First-principles data

| crystal | theory | net magnetization [μ_B/atom] |
|---|---|---|
| A15 Ti3Sb | GGA-PBEsol | 0.00 |